| Crystal | Space group | System | Functional | Remark | Result |
|---|---|---|---|---|---|
| hexagonal boron nitride | - | N on the B site adjacent to a B vacancy | HSE06 hybrid DFT | the host may rearrange around N_B–v_B(-3); N_B–v_B(-3) may not be converged | trap level E<sub>t</sub> − E<sub>v</sub> (-2/-3) 4.84 eV; trap depth E<sub>c</sub> − E<sub>t</sub> (-2/-3) 0.71 eV |
| Bi2O2(SO4) | C2/c | O vacancy, site 8f at 0.25 0.47 0.62 | DD-RSH-CAM | further charges may be stable | trap level E<sub>t</sub> − E<sub>v</sub> (+2/0) 3.06 eV; trap depth E<sub>c</sub> − E<sub>t</sub> (+2/0) 1.74 eV |
| T-YTaO4 | I41/a | O vacancy | r2SCAN with HSE06 band edges | further charges may be stable | trap level E<sub>t</sub> − E<sub>v</sub> (+2/+1) 3.45 eV; trap depth E<sub>c</sub> − E<sub>t</sub> (+2/+1) 2.60 eV; trap level E<sub>t</sub> − E<sub>v</sub> (+1/0) 4.03 eV; trap depth E<sub>c</sub> − E<sub>t</sub> (+1/0) 2.03 eV |
| gudmundite (FeSbS) | - | Fe vacancy | r2SCAN with HSE06 band edges | further charges may be stable | trap level E<sub>t</sub> − E<sub>v</sub> (+1/0) 0.73 eV; trap depth E<sub>c</sub> − E<sub>t</sub> (+1/0) 0.59 eV; trap level E<sub>t</sub> − E<sub>v</sub> (0/-1) 0.80 eV; trap depth E<sub>c</sub> − E<sub>t</sub> (0/-1) 0.52 eV; trap level E<sub>t</sub> − E<sub>v</sub> (-1/-2) 1.13 eV; trap depth E<sub>c</sub> − E<sub>t</sub> (-1/-2) 0.18 eV |
| ScOCl (scandium oxide chloride) | Pmmn, No. 59 | O on the Cl site | r2SCAN+rVV10 with HSE06 band edges | - | trap level E<sub>t</sub> − E<sub>v</sub> (+1/0) 1.10 eV; trap depth E<sub>c</sub> − E<sub>t</sub> (+1/0) 4.90 eV; trap level E<sub>t</sub> − E<sub>v</sub> (0/-1) 1.62 eV; trap depth E<sub>c</sub> − E<sub>t</sub> (0/-1) 4.38 eV |
| PtO2N2 | R-3m | F on O's site | HSE06 hybrid DFT | further charges may be stable | trap level E<sub>t</sub> − E<sub>v</sub> (+1/0) 1.35 eV; trap depth E<sub>c</sub> − E<sub>t</sub> (+1/0) 2.00 eV; trap level E<sub>t</sub> − E<sub>v</sub> (0/-1) 2.85 eV; trap depth E<sub>c</sub> − E<sub>t</sub> (0/-1) 0.50 eV |
| tetragonal strontium magnesium tungstate | - | H at an interstitial site | r2SCAN with HSE06 band edges | further charges may be stable | trap level E<sub>t</sub> − E<sub>v</sub> (+1/0) 3.60 eV; trap depth E<sub>c</sub> − E<sub>t</sub> (+1/0) 0.86 eV |
| Ga<sub>7</sub>Se<sub>10</sub> | R32, No. 155 | substitutional Br impurity at the Se site, Wyckoff position 9d at (0.59, 0, 0) | r2SCAN+rVV10 with HSE06 band edges | further charges may be stable | trap level E<sub>t</sub> − E<sub>v</sub> (+1/-1) 1.83 eV; trap depth E<sub>c</sub> − E<sub>t</sub> (+1/-1) 0.72 eV |
| ordered Mg<sub>0.75</sub>Zn<sub>0.25</sub>S | P-43m, No. 215 | Zn on the S site | DD-RSH-CAM | - | trap level E<sub>t</sub> − E<sub>v</sub> (+4/+3) 1.30 eV; trap depth E<sub>c</sub> − E<sub>t</sub> (+4/+3) 3.81 eV; trap level E<sub>t</sub> − E<sub>v</sub> (+3/+2) 1.32 eV; trap depth E<sub>c</sub> − E<sub>t</sub> (+3/+2) 3.78 eV; trap level E<sub>t</sub> − E<sub>v</sub> (+2/+1) 3.21 eV; trap depth E<sub>c</sub> − E<sub>t</sub> (+2/+1) 1.89 eV |
| Al<sub>2</sub>SrGeO<sub>6</sub> | C2/c, No. 15 | substitutional Mg impurity at the Al site | r2SCAN with HSE06 band edges | - | trap level E<sub>t</sub> − E<sub>v</sub> (+1/0) 0.88 eV; trap depth E<sub>c</sub> − E<sub>t</sub> (+1/0) 4.73 eV; trap level E<sub>t</sub> − E<sub>v</sub> (0/-1) 1.08 eV; trap depth E<sub>c</sub> − E<sub>t</sub> (0/-1) 4.54 eV |
| SrIn<sub>2</sub>S<sub>4</sub> (strontium thioindate) | Fddd, No. 70 | H at an interstitial site | DD-RSH-CAM | - | trap level E<sub>t</sub> − E<sub>v</sub> (+1/-1) 2.74 eV; trap depth E<sub>c</sub> − E<sub>t</sub> (+1/-1) 1.09 eV |
| In<sub>2</sub>Ca<sub>3</sub>Si<sub>3</sub>O<sub>12</sub> garnet | - | substitutional Mg impurity at the In site | HSE06 hybrid DFT | further charges may be stable | trap level E<sub>t</sub> − E<sub>v</sub> (0/-1) 0.83 eV; trap depth E<sub>c</sub> − E<sub>t</sub> (0/-1) 4.84 eV |